Calculated properties

Formula	Case	Theory	Remark	Result
amorphous oxide of In and Ga in the atomic ratio 1:2	O atom (bonded to 3 Ga at 1.85 to 1.98 Å), defect-free, quenched sample 2	r2SCAN with semicore states	such values missed their lab check; a learned potential made the glass	oxygen-17 quadrupolar coupling C_Q 6.56 MHz
amorphous InGaZnO4 cooled from the melt at 270 K/ps	O atom (bonded to 1 In and 2 Ga; 2.93 Å from the defect) at interstitial H (charge -1; as H on metal; nearest metals In at 1.7 Å, Zn at 3.0 Å, Ga at 3.2 Å, Zn at 3.4 Å and Zn at 3.5 Å)	LAK on r2SCAN geometries	such values missed their lab check; a learned potential made the glass; usually not the lowest form at this charge	oxygen-17 quadrupolar coupling C_Q 3.60 MHz
amorphous oxide with a metal composition of In:Ga:Zn = 3:1:2	O atom (bonded to 1 In, 1 Ga and 1 Zn; 3.33 Å from the defect) at interstitial H (charge -1; as H on metal; nearest metals Zn at 1.7 Å, In at 2.0 Å, Ga at 2.9 Å, Zn at 2.9 Å and Zn at 3.2 Å)	HSE06 on r2SCAN geometries	such values missed their lab check; a learned potential made the glass; usually not the lowest form at this charge	oxygen-17 quadrupolar coupling C_Q 5.61 MHz
In2O3 in the amorphous state	O atom (bonded to 4 In; 3.95 Å from the defect) at interstitial H (charge -1; as H on metal; nearest metals In at 1.9 Å, In at 2.0 Å, In at 2.8 Å, In at 2.8 Å and In at 3.3 Å)	r2SCAN	such values missed their lab check; a learned potential made the glass; usually not the lowest form at this charge	oxygen-17 quadrupolar coupling C_Q 5.53 MHz; asymmetry parameter of the nuclear quadrupole interaction 0.43